First-principles data

At the DFT-r2SCAN level, RbAlGe2O6 (C2/m) shows a magnetic moment of 0.00 Bohr magnetons per atom.